Computed values

rhombohedral KBrCl2 (R-3m, #166) | HSE | calculated band gap 3.67 eV
trigonal Ru5Ge (ruthenium germanide) (P-3m1, #164), with the lattice vectors of Fe5Ge | PET-OMat-S (machine-learned potential) (remark: without LO-TO splitting) | top optical phonon 334 cm⁻¹